When CdHg$_{4}$SeTe$_{4}$ (R3m) is calculated with DFT-r2SCAN, the ΔH$_{f}$ is -0.28 eV atom⁻¹.
We ran DFT-HSE06 on In$_{2}$Ga$_{3}$As$_{2}$Sb$_{3}$ (Imm2) and found that its ΔH$_{f}$ is -0.27 eV atom⁻¹.
We ran RPA@r2SCAN on MgHfIrTl (F$\bar{4}$3m) and found that its ΔH$_{f}$ is -0.23 eV atom⁻¹.
We ran DFT-PBEsol on W$_{8}$Al$_{3}$C (P422) and found that its ΔH$_{f}$ is 0.29 eV atom⁻¹.
When NbPt$_{3}$ (P4/mmm) is calculated with DFT-PBEsol, the ΔH$_{f}$ is -0.45 eV atom⁻¹.
We ran r2SCAN+SOC on SrP (C2/m) and found that its ΔH$_{f}$ is -1.05 eV atom⁻¹.
When Zr3C2N (P-3m1) is calculated with DFT-HSE06, the ΔH$_{f}$ is -1.35 eV atom⁻¹.
We ran BEEF-vdW on CsKPH (P3m1) and found that its ΔH$_{f}$ is -0.31 eV atom⁻¹.
We ran RPA@r2SCAN on Ti$_{3}$Zn$_{2}$Ga (P4/mmm) and found that its ΔH$_{f}$ is -0.30 eV atom⁻¹.
We ran DFT (LDA) on NiIn2S4 (C2/m) (remark: doubtful: it includes the strain energy of another functional's geometry) and found that its ΔH$_{f}$ is -0.50 eV atom⁻¹.
When ZnCd2Se3 (Cc) is calculated with PET-OMat-S (machine-learned potential), the ΔH$_{f}$ is -0.65 eV atom⁻¹.
We ran r2SCAN+rVV10 on Ca3Zn5O8 (P3m1) and found that its ΔH$_{f}$ is -2.10 eV atom⁻¹.